Task: estimate the PBEsol result for Zr-site Hf (Hf_{Zr}) (next to 4 Mg and 8 Zr) in MgZr4Zn (P4/mmm) (1-in-16 replacement).
Answer: average DOS within approximately ±0.4 eV of the Fermi level 0.968 states/eV per atom

Task: estimate the PBEsol result for CaCuF5 (C2/c) (remark: not the ground state; doubtful).
Answer: heat of formation -2.44 eV per atom